formula, space group, system, method, calculated band-gap energy [eV], experimental value
AuPS2, Cm, -, LDA (VWN), 0.5, -
NiAs-type MgO, P63/mmc, -, HSE06, 6.2, MgO (Fm-3m): band gap 7.8 eV (direct)
Mg4SiGeO8, P3m1, -, HSE06, 5.9, -
Ti4CN3, P2/m, -, r²SCAN+SOC, 0.0, -
ordered Na0.5Li0.5ZnI3, Cm, -, LDA, 2.3, -
BiCaO2I, Cmcm, -, DD-r²SCANH, 4.6, -
AlBN2, P-4m2, "+2% biaxial strain in the (001) plane, other dimensions held", HSE06, 4.0, -
ScGaN2, P3m1, -1.5% uniaxial strain along [1-100], DD-r²SCANH, 3.7, -
2H-WS2, P63/mmc, "+3% uniaxial strain along [11-20], other dimensions held", r²SCAN+D3(BJ), 1.0, "unstrained WS2 (P63/mmc): band gap 1.4 eV (indirect, bulk)"
HgSe, Pmmn, -, HSE06, 0.4, HgSe (F-43m): band gap 0.0 eV (zero-gap material)
K2CN2, C2/m, -, r²SCAN0, 5.6, -
Al4In2P3As3, P3m1, -, PBEsol, 0.6, -